Simulation summary

According to DFT-r2SCAN, β-Ga₂Se₃ (at 300 K) has a lattice thermal conductivity (a) of 5.6 W/(m K), a lattice thermal conductivity (b) of 4.4 W/(m K) and a lattice thermal conductivity (c) of 6.2 W/(m K). Experimentally, Ga2Se3 (defect zinc blende, F-43m) has a thermal conductivity of 0.51 W/(m K) (lattice part). Experimentally, Ga2Se3 (phase not stated) has a thermal conductivity of 0.5 W/(m K) (298 K). At the r2SCAN+U level, Ca2W3O8 (space group Cm) (at 600 K) shows a lattice thermal conductivity of 5.0 W/(m K), an isotopically pure lattice thermal conductivity of 5.0 W/(m K), a lattice thermal conductivity in 100 nm grains of 3.5 W/(m K), a lattice thermal diffusivity of 1.6 mm²/s, an isochoric heat capacity of 3.03 MJ/(m³ K) and a heat capacity weighted anharmonic linewidth percent of frequency of 2.5. At the DFT-r2SCAN level, Ba₃NaO₆Sb (space group R3̄c, No. 167) (at 600 K) shows a lattice thermal conductivity (a) of 1.9 W/(m K), a lattice thermal conductivity (b) of 1.9 W/(m K) and a lattice thermal conductivity (c) of 2.4 W/(m K). According to DFT-r2SCAN, Ti5Si4 (space group P41212) (at 300 K) (remark: metallic, and in good metals electrons carry most of the heat; the lattice part leaves out scattering by electrons, so may be too high) has a lattice thermal conductivity (a) of 9.8 W/(m K), a lattice thermal conductivity (b) of 9.8 W/(m K) and a lattice thermal conductivity (c) of 7.4 W/(m K).